DFT results

With transition-state theory on ωB97M-V//r2SCAN+rVV10, we obtain for the reaction Ru(EtCp)* + H2 → RuH* + EtCpH on methylated amorphous SiO2 (a model of SiOCH), with 2.8 Si-CH3 and 1.4 OH per nm², carrying the product of O-H* + Ru(EtCp)(dmpd) → O-Ru(EtCp)* + Hdmpd (1.45 nm² supercell, gas pressure 10 Pa) (remark: not checked against measurements; a structure isn't fully relaxed; from a constrained structure, not a true saddle; one patch of a glass that a learned potential made; the precursor's own reaction is doubtful; the slab may have a lower form; with estimated vibrations) a log10 of the net turnover frequency in s⁻¹ at 150 °C, neglecting competing reactions of -34.0, a log10 of the net turnover frequency in s⁻¹ at 250 °C, neglecting competing reactions of -26.0, a log10 of the net turnover frequency in s⁻¹ at 350 °C, neglecting competing reactions of -20.7 and a log10 of the net turnover frequency in s⁻¹ at 450 °C, neglecting competing reactions of -16.8.
Calculations on gaseous ReO3Br⁻ (doublet, anion of: bromotrioxorhenium) with ωB97X-D3(BJ) yield a highest O Hirshfeld spin population of 0.33 and a Hirshfeld spin density on Br of 0.07.
Calculations on SiCl2OH(ads) → SiClOH(ads) + Cl(ads) on Si-terminated tetragonal MoSi2(112) with harmonic transition-state theory on RPBE//rev-vdW-DF2 (remark: the saddle has no imaginary mode on a rigid slab) yield a 200 °C forward rate constant, log10(k/s⁻¹) of 11.5, a 300 °C forward rate constant, log10(k/s⁻¹) of 11.8, a 400 °C forward rate constant, log10(k/s⁻¹) of 12.0 and a log10 k_b (s⁻¹ per site, unit coverages) at 300 °C of 7.3.
Calculations on the reaction SiBr* + H* → HBr* + Si* on Si-terminated C49-TiSi2(021) (axes a < c < b) with rev-vdW-DF2 yield a breaking Si-Br bond distance at the TS of 3.04 Å, a r(Br···H) of the newly forming bond in the transition structure of 1.67 Å, an imaginary frequency of the transition state (magnitude, rigid slab) of 205 1/cm, a net Bader charge of the adsorbate at the transition state of -0.21 e and a ZPVE correction to the forward barrier height of -0.09 eV.
With RPBE//rev-vdW-DF2, we obtain for SiH2N(C(CH3)(NCH3))(CH3) adsorbed on Sc/Si-terminated ScSi(010) (axes c < a < b) (remark: the same calculation in rev-vdW-DF2 missed its lab check; the program warned about an electronic state) a ΔE_form (ref. CH4(g), NH3(g), SiH4(g), H2(g)) of 4.44 eV.
Calculations on a free pair of neutral helium and lead atoms (lowest state found, head-on (180° c.m. scattering), c.m. energies) with scalar-relativistic Hartree-Fock (remark: not checked against measurements; lacks spin-orbit coupling, which matters here) yield a closest-approach distance at 1 eV of 1.885 Å, a closest-approach distance at 3 eV of 1.577 Å, a closest-approach distance at 10 eV of 1.260 Å, a closest-approach distance at 30 eV of 0.991 Å and a closest-approach distance at 100 eV of 0.712 Å.
Calculations on CH2C(CH)C(CH2)CH2_ads → CH2C(C)C(CH2)CH2_ads + H_ads on aluminum-terminated RuAl(100) with rev-vdW-DF2 (remark: not checked against measurements) yield a reaction energy relative to isolated adsorbed species, without coadsorbate interactions of 0.66 eV.
With r2SCAN with spin–orbit coupling + Boltzmann transport with a constant mean free path, we obtain for HP-LaPtSn (r2SCAN lattice parameters and atomic positions) (remark: not checked against measurements) a three-axis average of the transverse orbital MR at a field-mean free path product of 100 T nm of 1.2 %, a three-axis average of the transverse orbital MR at a field-mean free path product of 1000 T nm of 51 %, an orbital Δρ/ρ (B ∥ I, three-axis average, Bℓ = 100 T nm) of 0.37 % and an orbital Δρ/ρ (B ∥ I, three-axis average, Bℓ = 1000 T nm) of 9.0 %.
With transition-state theory on ωB97M-V//r2SCAN+rVV10, we obtain for the reaction O-H* + O-SiH3* → (O)2SiH2* + H2 (later ligand exchange; following O-H* + SiH3(NiPr2) → O-SiH3* + HNiPr2; the grafted Si is bonded to one O of the surface) on hydroxyl-covered α-Al2O3(0001) surface bearing 15.3 bridging OH groups nm⁻² (1.37 nm² surface cell) (remark: r2SCAN+rVV10 missed its lab check on barriers) a log₁₀ of the first-order rate constant for barrier crossing at 100 °C, in s⁻¹ of -6.7, a log₁₀ of the first-order rate constant for barrier crossing at 200 °C, in s⁻¹ of -2.7, a log₁₀ of the first-order rate constant for barrier crossing at 300 °C, in s⁻¹ of -0.1 and a log₁₀ of the first-order rate constant for barrier crossing at 400 °C, in s⁻¹ of 1.7.
Calculations on Hf(CH2)(ads) → Hf(ads) + CH2(ads) on HfN(100) with mixed Hf/N termination with rev-vdW-DF2 (remark: the program warned about an electronic state) yield a breaking Hf-C bond distance at the TS of 4.89 Å, an imaginary frequency of the transition state (magnitude, rigid slab) of 85 1/cm, a net Bader charge of the adsorbate at the transition state of -0.63 e and a ZPVE correction to the forward barrier height of 0.01 eV.
Calculations on gaseous BEt2⁻ (anion of: diethylboron) with ωB97M-V//ωB97X-D3(BJ) yield a ground-state spin multiplicity (2S + 1) of 1.
With HSE06, we obtain for a missing gallium atom next to antisite arsenic on the gallium sublattice in zinc-blende GaAs (ground-state structure at each charge state q) a relaxation volume in charge state 0 of -12.8 Å^3, a min. slope of formation energy vs. (001) biaxial tensile strain across orientational variants of the defect, charge 0 of 60 meV/%, a (dE_f/dε_∥)_max over orientations, (001) biaxial strain, tension positive, q = 0 of 70 meV/%, a strain sensitivity of the defect formation energy under [110] uniaxial tensile stress, signed minimum over orientations (q = 0) of 6 meV/% and a strain sensitivity of the defect formation energy under [110] uniaxial tensile stress, signed maximum over orientations (q = 0) of 56 meV/%.
With r2SCAN on r2SCAN+rVV10 geometries, we obtain for a C atom (in CO; bonded to O, and to 3 Ta of the surface) of the adsorbed product of the step Ru(dmbd)(CO)3 → Ru(dmbd)(CO)2* + CO* (dmbd = 2,3-dimethylbutadiene) on bare Ta(110) (coverage 0.81 per nm²) (remark: the product may have lower forms) a Bader atomic charge q(C) in the electronic ground state of -0.38 e, a final-state Bader charge of C, including the core-hole charge of -0.80 e and a ΔN_Bader of the adsorbate (core-hole state minus ground state, overestimates charge transfer) of 1.01.
Calculations on isolated Mn atom on defective free-standing ML 1T-ZrS2 (one V_S, upper S sublayer) with rev-vdW-DF2 on r2SCAN+rVV10 geometries (remark: not checked against measurements) yield an out-of-plane diffusion barrier across the sheet from the top side, from the landing site of 1.45 eV and a through-sheet diffusion barrier from below, starting at the landing site of 2.17 eV.
Calculations on SiH3SiH2SiH2(ads) → SiH3SiH2(ads) + SiH2(ads) on CoSi2(111) with Si termination with RPBE//rev-vdW-DF2 (remark: not checked against measurements; a pose with a barely broken bond is lower; a bond is so stretched that an adsorbate may be little more than its pieces) yield a reaction energy relative to isolated adsorbed species, without coadsorbate interactions of -0.88 eV.
Calculations on an O atom (bonded to 2 In and 1 Ga at 1.81 to 2.18 Å) in amorphous InGaZnO4 of low density (5.53 g/cm³) (defect-free, quenched sample 8) with LAK on r2SCAN geometries (remark: such values missed their lab check; a learned potential made the glass; the sign means little, as η is near 1) yield a NQCC C_Q for ¹⁷O of 4.57 MHz.
Calculations on the NH2⁺ + V(NH2)2 + 2e⁻ fragmentation channel of gas-phase V(NH2)3 under electron impact with CCSD(T)//ωB97X-D3(BJ) (remark: not checked against measurements) yield a reaction threshold energy from thermochemistry at 0 K of 14.70 eV.
With r2SCAN+rVV10, we obtain for Si2H6 adsorbed on bare Si0.5Ge0.5(100), with buckled dimers (p(2×2)) (coverage 0.82 per nm², intact) (remark: one random arrangement of the alloy; at best metastable, as a reacted form is lower in r2SCAN+rVV10; some Bader basins are ill defined) a total Bader charge summed over the adsorbate atoms, net of nuclear charge of -0.03 e.
Calculations on the reaction H2O(g) → OH* + H* (dissociative adsorption) at the two atoms of one dimer (bare Si and bare Si) on otherwise passivated Si(001)-(2×1):Cl surface (2.36 nm² supercell) with HSE06-D3(BJ)//r2SCAN+rVV10 with a ωB97M-V cluster correction (remark: not checked against measurements) yield a binding energy of the reactant to the surface (negative if bound) of -1.26 eV and an E(product) − E(separated reactants) of -2.93 eV.
Calculations on oxygen-site nitrogen in hafnon (HfSiO4) (charge 0, spin 1/2, about Cs symmetry, nucleus: Hf with 7 O at 2.11 to 2.31 Å and 1 N at 2.27 Å, 2.27 Å from the atom with the most spin) with DD-PBE0 on HSE06 geometries yield a ∫(ρ↑ − ρ↓) dV over the atom's Voronoi cell of -0.010 electrons.
Calculations on SiFI* -> SiF* + I* on IrSi(011) with Si termination, in the b < a < c setting with harmonic transition-state theory on optB88-vdW//rev-vdW-DF2 (remark: the same calculation in rev-vdW-DF2 missed its lab check on barriers; the saddle has no imaginary mode on a rigid slab) yield a 200 °C forward rate constant, log10(k/s⁻¹) of 7.1, a 300 °C forward rate constant, log10(k/s⁻¹) of 8.0, a 400 °C forward rate constant, log10(k/s⁻¹) of 8.7 and a log10 k_b (s⁻¹ per site, unit coverages) at 300 °C of 8.7.
With r2SCAN+rVV10, we obtain for polar orthorhombic (Pca21) HfO2 ((111) film at -2% biaxial strain) (remark: not checked against measurements) an a-axis length of 5.183 Å, a unit-cell edge b of 4.982 Å and a lattice parameter c of 5.011 Å.
With PBE0-D3(BJ), we obtain for gaseous PCl2Br a P-Cl bond distance, center to ligand of 2.048 Å, a P-Br bond distance, center to ligand of 2.221 Å, an intrinsic atomic orbital charge on the central P of 0.64 e and a QTAIM atomic charge q(P) at the central atom of 1.44 e.
With B2GP-PLYP-D3(BJ)//ωB97X-D3(BJ), we obtain for dissociative ionization of gas-phase GaFI2 by electron impact to give GaFI⁺ + I + 2e⁻ (remark: not checked against measurements) a reaction threshold energy from thermochemistry at 0 K of 10.93 eV.